Simulation summary

clean (100) surface of TiN, surface Ti atom (bonded to H and 5 N; level with the adsorbate-free surface's top heavy atom) beside the adsorbed product of the step NH3 → NH2* + H* (NH3 dissociates at a bond to H), coverage 0.86 per nm²
functional: r²SCAN ΔSCF on r²SCAN+rVV10 geometries
remark: its lab check passed, but had no case like this; the program warned about the relaxation's electronic state; the product may have lower forms
Ti 2p3/2 binding energy shift relative to the substrate peak: 0.25 eV
Ti 2p3/2 initial-state shift vs. the substrate line: 0.17 eV
final-state term of ΔEB(Ti 2p3/2) relative to the substrate peak: 0.08 eV

pristine (001) facet of C54-type TiSi2, surface Ti atom (bonded to 8 Si, and to Cl and P of the adsorbate; 0.1 Å above the adsorbate-free surface's top heavy atom) beside reacted PCl3 (split into P (on Si and Ti) and 3 × Cl (on Ti)), coverage 0.64 per nm²
functional: PBEsol ΔSCF on r²SCAN+rVV10 geometries
remark: its lab check passed, but had no case like this; the thin slab distorts; the surface is metastable, as it has a lower form; other products may be lower
Ti 2p3/2 binding energy shift relative to the substrate peak: 0.90 eV

bare anatase TiO2(101), surface Ti atom (bonded to 5 O, and to Cl of the adsorbate; 0.8 Å below the adsorbate-free surface's top heavy atom; one of 3 alike) beside intact adsorbed TiCl4, coverage 0.86 per nm²
functional: r²SCAN ΔSCF on r²SCAN+rVV10 geometries
remark: its lab check passed, but had no case like this; less sure, as electrons probably drifted into a level that the hole pulls down; less sure for a transition metal in a compound
Ti 2p3/2 binding energy shift relative to the substrate peak: -0.03 eV
final-state term of ΔEB(Ti 2p3/2) relative to the substrate peak: -0.05 eV

HfO2(-111) (monoclinic, hydroxylated, 2.3 terminal OH + 2.3 bridging OH + 2.3 H2O per nm²), Ti atom (in C9H21O3Ti; bonded to 3 O, and to 3 O of the surface) of the adsorbed product of the step O-H* + Ti(OiPr)4 → O-Ti(OiPr)3* + iPrOH, coverage 0.76 per nm²
functional: r²SCAN ΔSCF on r²SCAN+rVV10 geometries
remark: not checked against measurements; the product may have lower forms; less sure for a transition metal in a compound
core-level Ti 2p3/2 binding-energy shift (relative to Ti bonded to 4 O in gaseous Ti(OiPr)4): 0.02 eV
initial-state part of the Ti 2p3/2 shift (relative to Ti bonded to 4 O in gaseous Ti(OiPr)4): 1.23 eV
final-state (screening) part of the Ti 2p3/2 shift (relative to Ti bonded to 4 O in gaseous Ti(OiPr)4): -1.21 eV

chlorinated α-Al2O3(0001) (5.1 terminal Cl/nm², 5.1 bridging OH/nm²), Ti atom (in C9H21O3Ti; bonded to 3 O, and to 3 O of the surface) of the adsorbed product of the step O-H* + Ti(OiPr)4 → O-Ti(OiPr)3* + iPrOH, coverage 0.73 per nm²
functional: HSE06 ΔSCF on r²SCAN+rVV10 geometries
remark: not checked against measurements; the product may have lower forms; less sure, as electrons probably drifted into a level that the hole pulls down; less sure for a transition metal in a compound
core-level Ti 2p3/2 binding-energy shift (relative to Ti bonded to 4 O in gaseous Ti(OiPr)4): 2.64 eV

surface-hydroxylated m-ZrO2(-111) (4.5 OH_br/nm²), Ti atom (bonded to 4 N, and to O of the surface) of intact adsorbed Ti(NMe2)4, coverage 0.75 per nm²
functional: PBEsol ΔSCF on r²SCAN+rVV10 geometries
remark: not checked against measurements; a bond of the surface opens; less sure for a transition metal in a compound
core-level Ti 2p3/2 binding-energy shift (relative to Ti bonded to 4 N in gaseous Ti(NMe2)4): 0.30 eV

hydroxylated (0001) slab of wurtzite ZnO (bridging OH: 5.6 nm⁻²), Ti atom (in C9H21O3Ti; bonded to 3 O, and to 2 O of the surface) of the adsorbed product of the step O-H* + Ti(OiPr)4 → O-Ti(OiPr)3* + iPrOH, coverage 0.92 per nm²
functional: HSE06 ΔSCF on r²SCAN+rVV10 geometries
remark: not checked against measurements; the slab has an unscreened polarization field; the product may have lower forms; less sure for a transition metal in a compound
core-level Ti 2p3/2 binding-energy shift (relative to Ti bonded to 4 O in gaseous Ti(OiPr)4): -2.77 eV